When a Ga atom (bonded to 4 O; 3.61 Å from the defect) at interstitial H (charge +1; as a hydroxyl; nearest metals Ga at 2.3 Å, Zn at 2.6 Å, Zn at 2.6 Å, Ga at 3.1 Å and Zn at 3.1 Å) in a-GaZnO (Ga:Zn = 2:1) is calculated with r²SCAN (remark: such values missed their lab check; a learned potential made the glass), the ⁷¹Ga quadrupole coupling constant (C_Q) is 21.3 MHz and the electric field gradient asymmetry parameter is 0.46.